Q: What does PET-MAD-S 1.6 (machine-learned potential) give for Cd₂YSi₂ [I4/mmm] (remark: without LO-TO splitting)?
A: The top zone-centre optical mode is 430 cm-1.

Task: estimate the LDA result for AlVO4 [C2/m] (remark: doubtful: it includes the strain energy of another functional's geometry).
Answer: formation energy from the elements -3.01 eV atom⁻¹